Calculated properties

DFT-HSE06 predicts that Pb2Bi2Te5 (space group P-3m1) (r2SCAN structure) (remark: without dispersion, so weakly bound layers or chains may lie too far apart; its Fermi surface is small, so slight doping could change this greatly; it has a gap, or nearly one, in some functional, so may be no metal; this method found a gap on its coarse mesh, which may be false) has a mean Fermi velocity of 4.66 ×10⁵ m/s. r²SCAN + Boltzmann transport with a constant mean free path predicts that Al₂Au₃Sr (space group Pnma) (r2SCAN-relaxed structure, b < c < a) (remark: this method missed its lab check; a component's sign depends on the scattering that is assumed; the bands' parts of the mean Hall coefficient nearly cancel, so unequal scattering could change even its sign) has an ordinary weak-field Hall coefficient at 295 K (negative if electron-like) (field along a) of -1.21 ×10⁻¹⁰ m³/C, an ordinary weak-field Hall coefficient at 295 K (negative if electron-like) (field along b) of -5.58 ×10⁻¹⁰ m³/C, an ordinary weak-field Hall coefficient at 295 K (negative if electron-like) (field along c) of -5.51 ×10⁻¹⁰ m³/C and an ordinary weak-field Hall coefficient at 295 K (negative if electron-like) (averaged over directions) of -4.10 ×10⁻¹⁰ m³/C. rev-vdW-DF2 predicts that the reaction Al(C2H5)(acac)* → Al(acac)* + C2H5* on Al/Sc-terminated Al3Sc(111) (acac: acetylacetonate) (remark: this method puts whole depositions too far uphill) has a reaction energy (each species adsorbed separately) of 0.40 eV. LAK on r²SCAN geometries gives an O atom (neighbours Zn at 2.01 Å (which has 3 O), Ga at 2.03 Å (3 O), In at 2.16 Å (5 O), In at 2.40 Å (6 O); 2.63 Å from the defect) at an O vacancy holding one H (charge -1; as H on metal; the missing O was bonded to 2 Ga and 1 Zn; nearest metals Zn at 1.7 Å, Ga at 1.7 Å, Ga at 2.9 Å, Ga at 3.5 Å and In at 3.8 Å) in amorphous InGaZnO₄ with a low mass density of 4.75 g cm⁻³ (remark: such values missed their lab check; a learned potential made the glass; metals trap two of the electrons, and in HSE06 such forms are almost never as stable as charge +1) a quadrupole coupling C_Q of ¹⁷O of 2.31 MHz and a field-gradient asymmetry η of 0.10. r²SCAN+rVV10 predicts that the reaction O-H* + AlMe2(OiPr) → O-AlMe2* + iPrOH (AlMe2(OiPr) = isopropoxodimethylaluminium) at a full inhibitor layer of bis(dimethylamino)dimethylsilane (bound by SiMe2(NMe2)2 + H* → SiC4H12N* + C2H7N; 2.1 per nm²), less one molecule per cell, on amorphous SiO₂ with 4.1×10¹⁴ OH/cm² (lateral cell area: 1.45 nm²) (remark: not checked against measurements; one patch of a glass that a learned potential made; the reference layer relaxed to a lower form; the slab has a lower form) has a transition-state energy (relative to the separated reactants) of -0.80 eV, an activation barrier (from the adsorbed state) of 0.82 eV, a reaction energy (from the separated reactants to the adsorbed products) of -1.69 eV and a reaction energy (from the separated reactants to the separated products) of -0.27 eV. r²SCAN+rVV10//rev-vdW-DF2 predicts that the reaction CH3CH(CH3)NC(CH3)(O)NCH(CH3)CH3* → iPr-amd* + O* on Co(0001) (iPr-amd: N,N'-diisopropylacetamidinate) (remark: the same calculation in rev-vdW-DF2 missed its lab check) has an activation barrier from the adsorbed reactant of 0.55 eV. RPBE on r²SCAN geometries predicts that an added Mg atom in a-Ti₄₂Si₈N₅₀ (inserted into the largest voids, then relaxed, average over sites) (remark: not checked against measurements; a learned potential made the glass) has a solution energy (against bulk Mg) of -0.27 eV. r²SCAN+rVV10 gives a surface Ru atom (bonded to H and 9 Ru; 1.2 Å below the adsorbate-free surface's top heavy atom; one of 3 alike) beside intact adsorbed GaEt3 on Ru(0001)-(2×2) with 0.25 ML of O in hcp sites (adsorbate coverage of 0.99 per nm²) (remark: at best metastable, as a reacted form is lower) a bond length Ru-H of 2.01 Å, a shortest bond length Ru-Ru of 2.57 Å and a longest bond length Ru-Ru of 2.71 Å. DFT-r2SCAN gives 4H-SiC:N (P63mc, [N] = 3.0×10²¹ cm⁻³, 6.25% of Si sites) (periodic neutral impurity centers of C_1h symmetry, pseudo-cubic site with a first shell of 4 C, pristine r2SCAN lattice vectors, non-SOC calculation) (remark: not checked against measurements) a computed band gap of the undoped host of 2.605 eV. ωB97M-V//ωB97X-D3(BJ) gives NiCl₂ + HCOOH → Ni(HCOO)Cl + HCl (gas-phase protonolysis) a Eckart tunneling factor at the highest transition state (100 °C) of 1, a Eckart tunneling factor at the highest transition state (200 °C) of 1, a Eckart tunneling factor at the highest transition state (300 °C) of 1 and a Eckart tunneling factor at the highest transition state (400 °C) of 1. r²SCAN+rVV10 gives the reaction BH2* → BH* + H* (decomposition of an adsorbed fragment; the group's H moves to a surface Ge atom that is bonded to its site, and its B atom bonds to a surface Ge atom that is bonded to its site) at neighbouring atoms of two dimers in one row (Ge-BH2 and Ge-H) on Ge(001) 2×1 surface without co-adsorbates (2.56 nm² slab cell) (remark: not checked against measurements; other bonds change too; the surface rearranged as it relaxed) a reaction energy of 0.29 eV. HSE06 on r²SCAN geometries gives an O atom (of a hydroxyl; neighbours Zn at 1.95 Å (which has 4 O), Zn at 2.13 Å (4 O), In at 2.22 Å (6 O); H at 0.996 Å; 1.0 Å from the defect) at interstitial H (charge -1; as a hydroxyl; nearest metals Zn at 2.3 Å, Zn at 2.4 Å, In at 2.5 Å, Ga at 2.6 Å and Ga at 2.8 Å) in amorphous InGaZnO_x (In/Ga/Zn molar ratio 1/1/2) (remark: such values missed their lab check; a learned potential made the glass; it may ionize in a larger cell; metals trap two of the electrons, and in HSE06 such forms are almost never as stable as charge +1) a quadrupole coupling C_Q of ¹⁷O of -4.44 MHz and a field-gradient asymmetry η of 0.60.